Calculated properties

[DFT (r2SCAN)] FeIr2Pt (I-4m2): permittivity at 633 nm (ε1) = -1.0, permittivity at 633 nm (ε2) = 46
[DFT (r2SCAN)] RhSi2Sr (R-3m): absorption of a small sphere in water (400 to 700 nm) = 24 μm²/μm³, absorption of a small sphere in water (700 to 1350 nm) = 11 μm²/μm³
[r2SCAN+rVV10] C4H7N2O3PZn (P2_12_12_1): formation energy = -0.64 eV per atom
[DFT (r2SCAN)] AlIr2SrTi (I-4m2): unscreened plasma energy of free electrons = 3.26 eV, least unscreened plasma energy over polarisations = 2.93 eV, lowest plasmon = 10.88 eV, sunlight absorbed by an opaque piece = 48 %, daylight through a 10 nm film = 26 %, width of hyperbolic range = 0.00 eV
[DFT (r2SCAN)] MoRuVW (F-43m): states at the Fermi level = 0.81 per eV per atom
[r2SCAN+rVV10] CdGeBi2 (I-42d): states at the Fermi level per eV per atom of its element (Cd 4d) = 0.003, states at the Fermi level per eV per atom of its element (Ge 4s) = 0.017, states at the Fermi level per eV per atom of its element (Ge 4p) = 0.027, states at the Fermi level per eV per atom of its element (Bi 6s) = 0.004, states at the Fermi level per eV per atom of its element (Bi 6p) = 0.090
[r2SCAN+U] NaTiP2O7 (P21/c): other spins edge below the valence band top = 2.64 eV, other spins edge above the conduction band bottom = 0.64 eV
[DFT (r2SCAN)] AcErO3 (Pnma) (remark: 4f levels left out): energy above hull = 0.0 meV/atom, density = 9.41 g/cm³
[r2SCAN+rVV10] AgH4MoNSe4 (P1): distance to the next valence band = 0.24 eV
[DFT (r2SCAN)] Ge7InTi4 (I-4m2): states at the Fermi level = 0.26 per eV per atom
[DFT (r2SCAN)] ScSe (P6_3/mmc): reflectance (450 nm) = 11 %, reflectance (550 nm) = 57 %, reflectance (633 nm) = 63 %, reflectance (650 nm) = 64 %
[r2SCAN+rVV10] As2CdK4 (R-3m): formation energy = -0.53 eV per atom